Simulation summary

| crystal | space group | case | functional | result |
|---|---|---|---|---|
| HgCd₂Cl₆ | - | neutral Cl-site vacancy (next to 3 Cd) in a sheet, vs. pure elements, 27 atoms/cell | DFT-PBE | defect formation enthalpy ΔHf 2.59 eV |
| GeCrTe3 | R-3 | sheet, 2 layers | PBE+D3(BJ) | energy of cleavage 0.45 J/m² |